Simulation summary

Formula  Space group  Case  observed  Theory  Result
antifluorite potassium telluride  -  -  -  PBEsol  G_Hill 7.01 GPa; VRH Young's modulus 18.07 GPa; c11 24.13 GPa; c12 9.42 GPa; c44 6.78 GPa; Hill-averaged Poisson ratio 0.290
Al3N2P  P3m1  -  -  PET-OMAD-S (machine-learned potential)  G_Hill 68.06 GPa; VRH Young's modulus 174.9 GPa; c11 223.0 GPa; c12 86.76 GPa; c13 73.37 GPa; c33 315.0 GPa
halite (sodium chloride)  -  -  shear modulus = 15 GPa (cubic, polycrystal, 293 K), Young's modulus = 39.96 GPa, C11 = 49 GPa (rock-salt, 298 K), C12 = 12.7 GPa (single crystal, 298 K, adiabatic), C44 = 12.8 GPa (293 K)  PBEsol  G_Hill 15.21 GPa; VRH Young's modulus 38.16 GPa; c11 55.05 GPa; c12 11.27 GPa; c44 11.88 GPa; frequency of the highest optical mode at Γ in the computed cell 185.8 cm-1
MoNb2  P-3m1  -  -  PET-MAD-S 1.6 (machine-learned potential)  G_Hill 38.37 GPa; VRH Young's modulus 105.2 GPa; c11 178.9 GPa; c12 109.2 GPa; c13 116.5 GPa; c33 181.6 GPa
GeSi5  I-4m2  -  -  PET-OMAD-S (machine-learned potential)  G_Hill 48.72 GPa; VRH Young's modulus 122.5 GPa; c11 156.2 GPa; c12 35.63 GPa; c13 60.63 GPa; c33 130.9 GPa
Be (beryllium)  P63/mmc  at 3 GPa  Be (P63/mmc) at ambient pressure: shear modulus = 145 GPa (298 K), C13 = 14 GPa (single crystal, 298 K, adiabatic); Be (hcp, P63/mmc) at ambient pressure: Young's modulus = 290 GPa, C11 = 288.8 GPa (single crystal, 298 K, adiabatic), C33 = 336.4 GPa (single crystal, 298 K); Be (hexagonal, P63/mmc) at ambient pressure: C12 = 27.6 GPa (single crystal, 75 K)  PET-OMAD-S (machine-learned potential)  G_Hill 141.9 GPa; VRH Young's modulus 314.1 GPa; c11 305.2 GPa; c12 51.80 GPa; c13 36.94 GPa; c33 335.3 GPa
ordered Zn0.5Cd0.5Te  P-4m2  -  -  PET-OMAD-S (machine-learned potential)  G_Hill 18.10 GPa; VRH Young's modulus 47.55 GPa; frequency of the highest optical mode at Γ in the computed cell 173.5 cm-1; formation energy referenced to the F-43m phases of CdTe and ZnTe 10.37 meV atom⁻¹; Hill-averaged Poisson ratio 0.313; longitudinal wave velocity of the polycrystalline aggregate 3.390 km s⁻¹
CdTe (cadmium telluride)  Cmc21  -  CdTe (F-43m): shear modulus = 13.9 GPa (polycrystal); CdTe (zincblende, F-43m): Young's modulus = 37 GPa, Poisson's ratio = 0.41, longitudinal speed of sound = 3.35 km/s, transverse speed of sound = 1.7 km/s (300 K)  PBEsol  G_Hill 13.59 GPa; VRH Young's modulus 36.75 GPa; frequency of the highest optical mode at Γ in the computed cell 148.1 cm-1; Hill-averaged Poisson ratio 0.352; longitudinal wave velocity of the polycrystalline aggregate 3.199 km s⁻¹; S-wave velocity of the polycrystalline material 1.528 km s⁻¹